Computed values

According to r2SCAN meta-GGA, Mg3Ni2Al [Fd-3m] has a high-energy cut-off of the phonon spectrum of 44 meV.

According to r2SCAN meta-GGA, Ca₃Ni₇B₂ [R3̄m, no. 166] has a high-energy cut-off of the phonon spectrum of 77 meV.

At the PBEsol + SOC level, A15 Nb₃Te shows a high-energy cut-off of the phonon spectrum of 34 meV.

According to r2SCAN meta-GGA, Y₃Ni₆Al₂ [Im3̄m, no. 229] has a high-energy cut-off of the phonon spectrum of 43 meV.

At the r2SCAN meta-GGA level, HoRuSi [Pnma, no. 62] shows a high-energy cut-off of the phonon spectrum of 45 meV.

At the r2SCAN meta-GGA level, RhGe₄ [P3₁21, no. 152] shows a high-energy cut-off of the phonon spectrum of 31 meV.

At the PBEsol + SOC level, Ni₃Sn₄ [C2/m, no. 12] shows a high-energy cut-off of the phonon spectrum of 31 meV.

According to r2SCAN meta-GGA, DyPd2Ge2 [I4/mmm] has a high-energy cut-off of the phonon spectrum of 34 meV.

At the r2SCAN meta-GGA level, Ca3Ir4Ge4 [I-43m] shows a high-energy cut-off of the phonon spectrum of 39 meV.

According to r2SCAN meta-GGA, AlB2-type magnesium diboride [P6/mmm, no. 191] has a high-energy cut-off of the phonon spectrum of 100 meV.

According to r2SCAN meta-GGA, Pd5ZnP [P4/mmm] has a high-energy cut-off of the phonon spectrum of 41 meV.

At the r2SCAN meta-GGA level, TaRu₇ [P6̄m2, no. 187] shows a high-energy cut-off of the phonon spectrum of 31 meV.

According to r2SCAN meta-GGA, SrAu₄Cd₂ [I4/mmm, no. 139] has a high-energy cut-off of the phonon spectrum of 23 meV.

At the r2SCAN meta-GGA level, YMgCu₄ [F4̄3m, no. 216] shows a high-energy cut-off of the phonon spectrum of 32 meV.

According to r2SCAN meta-GGA, A15 V₃Ir has a high-energy cut-off of the phonon spectrum of 43 meV.

At the r2SCAN meta-GGA level, Y₃As₂S [Immm, no. 71] shows a high-energy cut-off of the phonon spectrum of 31 meV.

According to r2SCAN meta-GGA, IrGe [Pnma] has a high-energy cut-off of the phonon spectrum of 33 meV.

At the PBEsol + SOC level, ScRhIrSi₂ [I4̄m2, no. 119] shows a high-energy cut-off of the phonon spectrum of 67 meV.

According to PBEsol on HSE06 bands, CB electrons in disilicon dinitride oxide [Cmc2₁, no. 36] has a high-energy cut-off of the phonon spectrum of 153 meV.

At the PBEsol + SOC level, LaAuIn [P6̄2m, no. 189] shows a high-energy cut-off of the phonon spectrum of 20 meV.

According to r2SCAN meta-GGA, Ca₃Zn₃Al [Cmcm, no. 63] has a high-energy cut-off of the phonon spectrum of 36 meV.

At the PBEsol + SOC level, TaRu3 [Pm-3m] shows a high-energy cut-off of the phonon spectrum of 27 meV.

At the r2SCAN meta-GGA level, tetragonal tantalum metal [P4̄2₁m, no. 113] shows a high-energy cut-off of the phonon spectrum of 29 meV.

According to r2SCAN meta-GGA, Sr₂AgAl₃ [Cm, no. 8] has a high-energy cut-off of the phonon spectrum of 37 meV.

At the r2SCAN meta-GGA level, ZrIn₂ [I4₁/amd, no. 141] shows a high-energy cut-off of the phonon spectrum of 25 meV.

According to PBEsol + SOC, delafossite platinum cobalt oxide has a high-energy cut-off of the phonon spectrum of 89 meV.

At the r2SCAN meta-GGA level, Pd2In3 [P-3m1] shows a high-energy cut-off of the phonon spectrum of 24 meV.

At the PBEsol + SOC level, HfZrC₂ [P4/mmm, no. 123] shows a high-energy cut-off of the phonon spectrum of 85 meV.

At the r2SCAN meta-GGA level, Tb₃SiBr₃ [I4₁32, no. 214] shows a high-energy cut-off of the phonon spectrum of 44 meV.

According to PBEsol + SOC, BaIrCuAl₅ [Imm2, no. 44] has a high-energy cut-off of the phonon spectrum of 54 meV.

At the PBEsol + SOC level, HfTiN2 [R-3m] shows a high-energy cut-off of the phonon spectrum of 70 meV.

At the r2SCAN meta-GGA level, NdPdP [P6₃/mmc, no. 194] shows a high-energy cut-off of the phonon spectrum of 42 meV.